With BEEF-vdW, we obtain for Ga substituting for Al (site 4 of 6) in RhCo2Ni3Al6 (space group P4mm) (1 in 24) (remark: doubtful) a cell spin magnetic moment of 0.992 μB.

With PBEsol, we obtain for a neutral P vacancy (site 2 of 4) in InAl3P4 (space group R3m) (32-atom cell) (remark: doubtful) a cell spin magnetic moment of 0.333 μB and a maximum site-projected spin moment of 0.024 μB.

With TASK, we obtain for Al substituting for Bi in SrBi2O6 (space group P-31m) (1 in 6) a cell spin magnetic moment of 2.001 μB and a maximum site-projected spin moment of 0.310 μB.

With PBEsol, we obtain for Ca_Ga in InGaZnO4 (space group R3m) (1-in-7 replacement) (remark: doubtful: the moment doesn't fit the electron count, so bands are partly filled on this k-mesh) a cell spin magnetic moment of 0.551 μB and a maximum site-projected spin moment of 0.054 μB.

Calculations on O_i× in LaCo2SiP (space group I4mm) (25-atom supercell) with HSE03 yield a cell spin magnetic moment of 9.947 μB and a maximum site-projected spin moment of 1.424 μB.

Calculations on Sb_Se in Cs2MnSe2 (space group Ibam) (1-in-12 replacement) with r2SCAN+rVV10 (remark: not the ground state) yield a cell spin magnetic moment of 29 μB and a maximum site-projected spin moment of 4.448 μB.

With r2SCAN, we obtain for Sb_Ni in Ni2Mn3O8 (space group C2/m) (1-in-8 replacement) a cell spin magnetic moment of 23 μB and a maximum site-projected spin moment of 2.900 μB.

Calculations on substitutional vanadium on the Pb site in PbSe2 (space group I4/mcm) (doped with 6.25% vanadium) with r2SCAN (remark: doubtful: the moment doesn't fit the electron count, so bands are partly filled on this k-mesh) yield a cell spin magnetic moment of 2 μB and a maximum site-projected spin moment of 2.121 μB.

Calculations on Ba3Mn3Zn3Se8S (space group P1) (middle pair) with r2SCAN+rVV10 (remark: not the ground state) yield a cell spin magnetic moment of 30 μB and a maximum site-projected spin moment of 4.611 μB.

Calculations on substitutional vanadium on the Mo site in 2H-MoSe2 (doped with 12.5% vanadium) with rVV10 (remark: doubtful: the moment doesn't fit the electron count, so bands are partly filled on this k-mesh) yield a cell spin magnetic moment of 0.659 μB and a maximum site-projected spin moment of 0.282 μB.

With r2SCAN, we obtain for Mn_Rh in RuRhCo (space group P3m1) (1-in-9 replacement) (remark: doubtful) a cell spin magnetic moment of 22.17 μB.

Calculations on P_Se (site 1 of 3) in PdSe6Cl2 (space group P2_1/c) (1-in-24 replacement) with rVV10 yield a cell spin magnetic moment of 1 μB and a maximum site-projected spin moment of 0.362 μB.

Calculations on V_Ga× (next to 1 Ga, 2 S and 1 Se) in a sheet of Ga2SeS (32-atom supercell) with PBEsol (remark: doubtful) yield a cell spin magnetic moment of 0.499 μB and a maximum site-projected spin moment of 0.069 μB.

With vdW-DF-cx, we obtain for Se_Br (site 1 of 3) in CsInBr3 (space group P-1) (1-in-18 replacement) a cell spin magnetic moment of 1 μB and a maximum site-projected spin moment of 0.433 μB.

Calculations on B substituting for C in NiC4N6 (space group P42/mnm) (1 in 16) with r2SCAN yield a cell spin magnetic moment of 9 μB and a maximum site-projected spin moment of 1.749 μB.

Calculations on Se_F (site 1 of 3) in ZnInF5 (space group C2/c) (1-in-20 replacement) with r2SCAN+D3(BJ)-ATM yield a cell spin magnetic moment of 1 μB and a maximum site-projected spin moment of 0.609 μB.

With PBEsol, we obtain for P_O in cubic Y2O3 (1-in-24 replacement) a cell spin magnetic moment of 1 μB and a maximum site-projected spin moment of 0.302 μB.

With LDA, we obtain for Te_Ta in fergusonite LuTaO4 (space group C2/c) (1-in-4 replacement) a cell spin magnetic moment of 0.981 μB and a maximum site-projected spin moment of 0.193 μB.

With PBEsol, we obtain for H_O (site 1 of 5) in CaGe2O5 (space group P-1) (1-in-20 replacement) (remark: doubtful: the moment doesn't fit the electron count, so bands are partly filled on this k-mesh) a cell spin magnetic moment of 0.712 μB and a maximum site-projected spin moment of 0.078 μB.

With TM, we obtain for Mg7ReP4N12 (space group P1) (far pair) a cell spin magnetic moment of 4 μB and a maximum site-projected spin moment of 2.030 μB.

Calculations on Pt substituting for V in tetragonal zircon BiVO4 (space group I41/amd) (1 in 6) with PBEsol yield a cell spin magnetic moment of 1 μB and a maximum site-projected spin moment of 0.269 μB.

Calculations on a neutral Nb-on-K antisite in KNbO3 (space group Amm2) (30-atom cell) with PBEsol (remark: doubtful) yield a cell spin magnetic moment of 0.233 μB and a maximum site-projected spin moment of 0.097 μB.

With PBEsol+SOC, we obtain for Ta substituting for Mg in MgAl2O4 (space group Cmcm) (1 in 10) a cell spin magnetic moment of 0.995 μB, a maximum site-projected spin moment of 0.668 μB and a magnitude of the largest atomic orbital magnetic moment of 0.168 μB.

Calculations on Ag_Sr (site 2 of 2) in NaSr2TlCl6 (space group R3) (1-in-8 replacement) with vdW-DF-C09 yield a cell spin magnetic moment of 1 μB and a maximum site-projected spin moment of 0.279 μB.